DFT results

H/Si(001)-(2×1) (fully covered apart from the reacting sites), band of the twist of BH2 bonded to two Si (one mode per cell) at the reacting site after the step BH3(g) → BH2* + H* (at neighbouring atoms of two dimers in one row (bare Si and bare Si)), computational cell 2.4 nm² in area | r2SCAN+rVV10 (remark: not checked against measurements; the product may have lower forms) | I_IR per cell (E ⊥ surface) 0.0 km/mol
SiO2(101) (α-cristobalite, 4.9 single silanols/nm²), band of the antisymmetric C-H stretch of CH3 bonded to O (2 modes per cell) at the reacting site after the step O-HfCl3* + MeOH → O-HfCl2(OMe)* + HCl (earlier: HfCl4 binds at O-H and loses Cl as HCl), computational cell 1.6 nm² in area | DFT (PBEsol) (remark: not checked against measurements; the product may have lower forms) | I_IR per cell (E ⊥ surface) 5.3 km/mol